Calculated properties

With DD-PBE0, we obtain for N on O's site in amorphous Ga-Zn oxide (Ga:Zn = 5:1) (mean over sites) (remark: a learned potential made the glass; not checked against measurements, and a related check on crystals missed; a single hole may be bound too weakly) an E_CBM - E(1+/0) of 2.20 eV, an E_CBM - E(0/1-) of 2.06 eV, an E(1+/0) - E_VBM of 2.54 eV and an E(0/1-) - E_VBM of 2.68 eV. With HSE06, we obtain for H at an interstitial site in amorphous In-Ge oxide (In:Ge = 5:1 at. ratio) (S3 (155-atom structural model)) (remark: a learned potential made the glass; not checked against measurements; the RPA puts such levels lower in energy) a +1/-1 charge-state transition level measured downward from the CBM (each charge at its preferred site, non-hydride configurations excluded at -1) of -1.12 eV and a trap depth below EC of the (+1/-1) level, with the energetically preferred site taken for each charge of -0.71 eV.